Sc3AlN4 (C2/m)
functional: PBEsol
shortest Sc–X distance (X in the first shell): 2.186 Å
largest Sc–ligand distance in the first coordination shell: 2.243 Å

Sc5AlN6 (C2/m, monoclinic)
functional: r2SCAN
shortest Sc–X distance (X in the first shell): 2.207 Å
largest Sc–ligand distance in the first coordination shell: 2.272 Å